## silicon carbide (SiC), freestanding sheet
revTPSS results
ionization energy: 5.05 eV

## tetragonal CSi5N8 (I-4), neutral Si on the C site, supercell of 56 atoms
HSE06@PBE results
calculated widest gap near the Fermi level: 4.020 eV
calculated gap between filled and empty levels: 4.020 eV